DFT results

Within r2SCAN, NiRhF6 (#148) (+2.4% equibiaxial strain in (0001), other strain components zero) is found to have a net spin moment of 0.38 μB/atom.